First-principles data

ordered TaSe0.75S1.25 in P3m1, No. 156 (lattice parameters set to Pd4Se3S5 values) was studied in r2SCAN+D3(BJ), where its density of states within about 0.4 eV of the Fermi level equals 0.602 states/eV per atom.
Within HSE06, Sr2PdPtAs2 in Pc, No. 7 is found to have a density of states within about 0.4 eV of the Fermi level of 0.332 states/eV per atom.
Within BLYP, SrMgAuGe2 in I-4m2, No. 119 is found to have a density of states within about 0.4 eV of the Fermi level of 0.240 states/eV per atom.
Within PBEsol, V2Co3Al in P4/mmm, No. 123 is found to have a density of states within about 0.4 eV of the Fermi level of 0.941 states/eV per atom, a spin polarisation near the Fermi level of 38.45 %, a highest zone-centre vibration of the computed cell of 353.3 cm⁻¹ and a largest spin moment on one atom of 1.288 μB.
Within HSE06, LaZr3Al8 in P3m1, No. 156 is found to have a density of states within about 0.4 eV of the Fermi level of 0.302 states/eV per atom.
Within PBEsol, Sn4Ge7Si in P3m1 (-3% biaxial strain in the (0001) plane) is found to have a density of states within about 0.4 eV of the Fermi level of 0.205 states/eV per atom and a mean in-plane stress, positive in tension of -4.061 GPa.
MnPd3 in R-3m, No. 166 was studied in BEEF-vdW, where its density of states within about 0.4 eV of the Fermi level equals 0.894 states/eV per atom, its spin polarisation near the Fermi level equals -9.95 % and its largest spin moment on one atom equals 4.042 μB. Experimentally, MnPd3 (tetragonal, I4/mmm) has an ordered moment of 4.1 μB (for Mn, 77 K).
Within SOGGA, Ga7NAs6 in R3m (on the lattice of In7NAs6) is found to have a density of states within about 0.4 eV of the Fermi level of 0.124 states/eV per atom.
Within HSE06, Ta5MoCN5 in P3m1, No. 156 is found to have a density of states within about 0.4 eV of the Fermi level of 0.191 states/eV per atom.
Within r2SCAN+D3(BJ), Sn4ZrS9Te in P3m1, No. 156 is found to have a density of states within about 0.4 eV of the Fermi level of 0.151 states/eV per atom.
Within PBEsol, SnPb5C4Ge2 in P1 is found to have a density of states within about 0.4 eV of the Fermi level of 0.201 states/eV per atom, a highest zone-centre vibration of the computed cell of 525.8 cm⁻¹ and an energy of mixing from Pb3C2Ge and Sn3C2Ge in the Imm2 structure of 1.765 meV/atom.
Sn2Si3Se6 in C2, No. 5 was studied in rVV10, where its density of states within about 0.4 eV of the Fermi level equals 0.316 states/eV per atom.
Ba3FeBi2O9 in P-3m1, No. 164 (pressure: 3 GPa) was studied in OFR2, where its density of states within about 0.4 eV of the Fermi level equals 0.125 states/eV per atom, its spin polarisation near the Fermi level equals 20.91 % and its largest spin moment on one atom equals 3.581 μB.
germanium telluride (GeTe) in R-3m, No. 166 was studied in optB88-vdW, where its density of states within about 0.4 eV of the Fermi level equals 0.108 states/eV per atom.
Y6InBiO2 in Fm-3m was studied in r2SCAN, where its density of states within about 0.4 eV of the Fermi level equals 0.830 states/eV per atom.
In4BiN3 in P-43m, No. 215 was studied in PBEsol, where its density of states within about 0.4 eV of the Fermi level equals 0.466 states/eV per atom, its shear modulus (Hill average) equals 15.07 GPa, its Young's modulus (Hill average) equals 42.79 GPa, its highest zone-centre vibration of the computed cell equals 404.1 cm⁻¹, its energy of mixing from InN and InBi in the F-43m structure equals 370.6 meV/atom and its Poisson's ratio (Hill average) equals 0.420.